Computed values

vdW-DF2 gives Mo(C6H6)2 adsorbed on bare Mo(110) (coverage 0.89 per nm², intact) (remark: the same calculation in r2SCAN+rVV10 missed its lab check; partly dissociated, with a bond stretched by over 18%) an adsorption energy (negative if bound) of -2.02 eV.

RPBE-D3//r2SCAN+rVV10 gives SF₆ adsorbed on the hydroxylated (010) surface of β-Ga₂O₃ bearing 5.8 terminal OH/nm² and 5.8 bridging OH/nm² (associative (non-dissociative) adsorption at 0.73 nm⁻²) (remark: not checked against measurements) an adsorption energy (negative if bound) of -0.23 eV.